Computed values

At the r2SCAN on r2SCAN+rVV10 geometries level, a Cl atom (in Cl3W; bonded to W) of reacted WCl6 (split into Cl3W (on Si and Ti) and 3 × Cl (on Ti)) on bare C54-phase TiSi2(001) (adsorbate coverage of 0.64 per nm²) (remark: the thin slab distorts; the surface is metastable, as it has a lower form; other products may be lower; a charge-transfer final state, so the main line may lie higher) shows a Bader charge on core-ionised Cl, counting the hole's positive charge of 0.03 e and an increase in the adsorbate's Bader electron population with the core hole (an overestimate of the charge transfer) of 0.91.
According to r2SCAN on r2SCAN+rVV10 geometries, a Cl atom (in AlCl2; bonded to Al, and to Ga of the surface) of reacted AlCl3 (split into AlCl2 (on Ga and N) and Cl (on Ga)) on bare (10-10) face of GaN (adsorbate coverage of 1.01 per nm²) (remark: other products may be lower) has a Bader charge on Cl in the ground state of -0.73 e, a Bader charge on core-ionised Cl, counting the hole's positive charge of 0.00 e and an increase in the adsorbate's Bader electron population with the core hole (an overestimate of the charge transfer) of 0.24.
According to r2SCAN on r2SCAN+rVV10 geometries, a Cl atom (in Cl3Ta; bonded to Ta; accepting an H bond from O; one of 2 alike) of the adsorbed product of the step O-H* + O-TaCl4* → (O)2TaCl3* + HCl (earlier: TaCl5 binds at O-H and loses Cl as HCl) on surface-hydroxylated (0001) α-Al2O3 (areal density of bridging OH = 15.3 nm⁻²) (adsorbate coverage of 0.73 per nm²) (remark: the product may have lower forms) has a Bader charge on Cl in the ground state of -0.64 e, a Bader charge on core-ionised Cl, counting the hole's positive charge of 0.06 e and an increase in the adsorbate's Bader electron population with the core hole (an overestimate of the charge transfer) of 0.25.
According to r2SCAN on r2SCAN+rVV10 geometries, a Cl atom (bonded to Mo) of intact adsorbed MoCl5 on bare Si(100), with buckled dimers (p(2×2)) (coverage 0.85 per nm²) (remark: may be in another magnetic state; at best metastable, as a reacted form is lower; less sure, as electrons probably drifted into a level that the hole pulls down) has a Bader charge on core-ionised Cl, counting the hole's positive charge of 0.09 e and an increase in the adsorbate's Bader electron population with the core hole (an overestimate of the charge transfer) of 0.69.
According to r2SCAN on r2SCAN+rVV10 geometries, a Cl atom (bonded to Mo) of intact adsorbed MoOCl4 on uncovered, distorted (100) face of TaN in its cubic phase (adsorbate coverage of 0.65 per nm²) (remark: the thin slab distorts; the surface is metastable, as it has a lower form; partly dissociated, with a bond stretched by over 18%; at best metastable, as a reacted form is lower) has a Bader charge on Cl in the ground state of -0.59 e, a Bader charge on core-ionised Cl, counting the hole's positive charge of 0.03 e and an increase in the adsorbate's Bader electron population with the core hole (an overestimate of the charge transfer) of 0.75.
At the r2SCAN on r2SCAN+rVV10 geometries level, a Cl atom (bonded to Al; Cl-Al 2.08 Å) of intact adsorbed Al2Cl6 on clean Cu(111) surface (adsorbate coverage of 1.14 per nm²) (remark: partly dissociated, with a bond stretched by over 18%; at best metastable, as a reacted form is lower) shows a Bader charge on Cl in the ground state of -0.78 e.
At the r²SCAN level, chlorine diffusing interstitially in tetragonal NbAl3 (space group No. 139) (highest saddle point for diffusion in the (001) plane, Cl coordinated by 3 Al and 1 Nb) shows a QTAIM atomic charge q(Cl) of -1.40 e and a Bader atomic volume of chlorine of 17.4 Å3.
At the r2SCAN on r2SCAN+rVV10 geometries level, a Cl atom (bonded to Ta, and to Si of the surface; Cl-Ta 2.85 Å, Cl-surface Si 2.08 Å) of intact adsorbed TaCl5 on clean β-Si3N4(0001) surface (adsorbate coverage of 0.67 per nm²) (remark: the surface is metastable, as it has a lower form; partly dissociated, with a bond stretched by over 18%) shows a Bader charge on Cl in the ground state of -0.70 e, a Bader charge on core-ionised Cl, counting the hole's positive charge of -0.01 e and an increase in the adsorbate's Bader electron population with the core hole (an overestimate of the charge transfer) of 0.22.
According to r2SCAN on r2SCAN+rVV10 geometries, a Cl atom (bonded to 2 Hf of the surface) of the adsorbed product of the step SiCl4 → SiCl3* + Cl* on bare m-HfO2(-111) surface (adsorbate coverage of 0.76 per nm²) (remark: the product may have lower forms) has a Bader charge on Cl in the ground state of -0.70 e, a Bader charge on core-ionised Cl, counting the hole's positive charge of 0.02 e and an increase in the adsorbate's Bader electron population with the core hole (an overestimate of the charge transfer) of 0.24.
According to r2SCAN on r2SCAN+rVV10 geometries, a Cl atom (bonded to Ge, and to Ir of the surface; one of 3 alike) of intact adsorbed GeCl4 on clean Ir(111) surface (adsorbate coverage of 0.98 per nm²) (remark: partly dissociated, with a bond stretched by over 18%; at best metastable, as a reacted form is lower) has a Bader charge on Cl in the ground state of -0.45 e, a Bader charge on core-ionised Cl, counting the hole's positive charge of 0.01 e, an increase in the adsorbate's Bader electron population with the core hole (an overestimate of the charge transfer) of 0.66 and a range (max − min) of Cl 2p3/2 shifts over like atoms in the initial-state approximation of 0.05 eV.
At the r2SCAN on r2SCAN+rVV10 geometries level, a Cl atom (in Cl3Si; bonded to Si, and to Co of the surface; one of 2 alike) of the adsorbed product of the step SiCl4 → SiCl3* + Cl* on clean Co(0001) surface (adsorbate coverage of 1.19 per nm²) (remark: the product may have lower forms) shows a Bader charge on Cl in the ground state of -0.70 e, a Bader charge on core-ionised Cl, counting the hole's positive charge of -0.08 e and an increase in the adsorbate's Bader electron population with the core hole (an overestimate of the charge transfer) of 0.65.
At the r2SCAN on r2SCAN+rVV10 geometries level, a Cl atom (in BCl2; bonded to B, and to 3 Ta of the surface) of the adsorbed product of the step BCl3 → BCl2* + Cl* on clean Ta(110) surface (adsorbate coverage of 0.81 per nm²) (remark: the product may have lower forms) shows a Bader charge on Cl in the ground state of -0.73 e, a Bader charge on core-ionised Cl, counting the hole's positive charge of -0.20 e and an increase in the adsorbate's Bader electron population with the core hole (an overestimate of the charge transfer) of 0.62.
According to r2SCAN on r2SCAN+rVV10 geometries, a Cl atom (in Cl3Zr; bonded to Zr) of reacted ZrCl4 (split into Cl3Zr (on In and O) and Cl (on In)) on In2O3(111) (bixbyite, clean surface) (adsorbate coverage of 0.56 per nm²) (remark: other products may be lower) has a Bader charge on Cl in the ground state of -0.59 e, a Bader charge on core-ionised Cl, counting the hole's positive charge of 0.10 e and an increase in the adsorbate's Bader electron population with the core hole (an overestimate of the charge transfer) of 0.28.
At the r2SCAN on r2SCAN+rVV10 geometries level, a Cl atom (bonded to Ti; one of 2 alike) of intact adsorbed TiCl4 on hydroxylated monoclinic ZrO2(-111), with 4.5 bridging OH per nm² (coverage 0.75 per nm²) (remark: a bond of the surface opens) shows a Bader charge on Cl in the ground state of -0.56 e, a Bader charge on core-ionised Cl, counting the hole's positive charge of 0.08 e, an increase in the adsorbate's Bader electron population with the core hole (an overestimate of the charge transfer) of 0.27 and a range (max − min) of Cl 2p3/2 shifts over like atoms in the initial-state approximation of 0.25 eV.
At the r²SCAN level, the Cl(i) defect in tetragonal Nb4N3 (space group No. 139) (energetically preferred site, Cl with 6 Nb and 12 N neighbors) shows a QTAIM atomic charge q(Cl) of -0.80 e and a Bader atomic volume of chlorine of 15.3 Å3.
At the r2SCAN on r2SCAN+rVV10 geometries level, a Cl atom (bonded to Cu of the surface) of reacted Si(nPr)Cl3 (split into C3H7Cl2Si (on Cu and O) and Cl (on Cu)) on bare Cu2O(111) (coverage 0.81 per nm²) (remark: another termination may be more stable; the surface is metastable, as it has a lower form; includes a rearrangement of the slab; other products may be lower) shows a Bader charge on Cl in the ground state of -0.59 e, a Bader charge on core-ionised Cl, counting the hole's positive charge of 0.03 e and an increase in the adsorbate's Bader electron population with the core hole (an overestimate of the charge transfer) of 0.32.
According to r2SCAN on r2SCAN+rVV10 geometries, a Cl atom (in AlCl2; bonded to Al, and to Al of the surface) of the adsorbed product of the step AlCl3 → AlCl2* + Cl* on clean Al(111) surface (adsorbate coverage of 0.91 per nm²) (remark: the product may have lower forms) has a Bader charge on Cl in the ground state of -0.86 e, a Bader charge on core-ionised Cl, counting the hole's positive charge of -0.16 e and an increase in the adsorbate's Bader electron population with the core hole (an overestimate of the charge transfer) of 0.83.
At the r2SCAN on r2SCAN+rVV10 geometries level, a Cl atom (bonded to W, and to 2 Rh of the surface; Cl-W 2.89 Å, Cl-surface Rh 2.43 to 2.45 Å) of intact adsorbed WOCl4 on clean Rh(111) surface (adsorbate coverage of 1.01 per nm²) (remark: partly dissociated, with a bond stretched by over 18%; at best metastable, as a reacted form is lower) shows a Bader charge on Cl in the ground state of -0.47 e, a Bader charge on core-ionised Cl, counting the hole's positive charge of -0.02 e and an increase in the adsorbate's Bader electron population with the core hole (an overestimate of the charge transfer) of 0.67.
According to r2SCAN on r2SCAN+rVV10 geometries, a Cl atom (bonded to W, and to Ti of the surface; Cl-W 2.41 Å, Cl-surface Ti 2.43 Å; one of 2 alike) of intact adsorbed WOCl4 on bare (100) face of TiN (adsorbate coverage of 0.86 per nm²) has a Bader charge on Cl in the ground state of -0.60 e, a Bader charge on core-ionised Cl, counting the hole's positive charge of -0.03 e and an increase in the adsorbate's Bader electron population with the core hole (an overestimate of the charge transfer) of 0.68.
According to r2SCAN on r2SCAN+rVV10 geometries, a Cl atom (in Cl3Ti; bonded to Ti; accepting an H bond from O; one of 3 alike) of the adsorbed product of the step O-H* + TiCl4 → O-TiCl3* + HCl on amorphous Ta2O5 surface at a coverage of 4.7 OH per nm² (adsorbate coverage of 0.79 per nm²) (remark: one small patch, and a learned potential made the glass; the surface is metastable, as it has a lower form; the product may have lower forms) has a Bader charge on Cl in the ground state of -0.58 e, a Bader charge on core-ionised Cl, counting the hole's positive charge of 0.07 e, an increase in the adsorbate's Bader electron population with the core hole (an overestimate of the charge transfer) of 0.23 and a range (max − min) of Cl 2p3/2 shifts over like atoms in the initial-state approximation of 0.45 eV.
According to r2SCAN on r2SCAN+rVV10 geometries, a Cl atom (bonded to 2 Zn of the surface) of reacted HCl (split into Cl (on Zn) and H (on O)) on fluorinated wurtzite ZnO(10-10), with 11.9 F per nm² (coverage 0.75 per nm²) (remark: the surface is metastable, as it has a lower form; other products may be lower) has a Bader charge on Cl in the ground state of -0.58 e, a Bader charge on core-ionised Cl, counting the hole's positive charge of 0.09 e and an increase in the adsorbate's Bader electron population with the core hole (an overestimate of the charge transfer) of 0.33.
At the r2SCAN on r2SCAN+rVV10 geometries level, a Cl atom (bonded to Ge, and to Ru of the surface) of intact adsorbed GeCl4 on 0.25 ML O(hcp)/Ru(0001)-(2×2) (adsorbate coverage of 0.99 per nm²) (remark: at best metastable, as a reacted form is lower) shows a Bader charge on Cl in the ground state of -0.48 e, a Bader charge on core-ionised Cl, counting the hole's positive charge of 0.01 e and an increase in the adsorbate's Bader electron population with the core hole (an overestimate of the charge transfer) of 0.75.
According to r2SCAN on r2SCAN+rVV10 geometries, a Cl atom (in Cl3HW; bonded to W; Cl-W 2.27 Å) of the adsorbed product of the step O-WCl4* + AlHMe2 → O-WHCl3* + AlMe2Cl (earlier: WCl5 binds at O-H and loses Cl as HCl) on (101) face of alpha-cristobalite SiO2 carrying 4.9 hydroxyls per square nanometre as single silanols (adsorbate coverage of 0.61 per nm²) (remark: the product may have lower forms; less sure, as electrons probably drifted into a level that the hole pulls down) has a Bader charge on core-ionised Cl, counting the hole's positive charge of 0.12 e and an increase in the adsorbate's Bader electron population with the core hole (an overestimate of the charge transfer) of 0.22.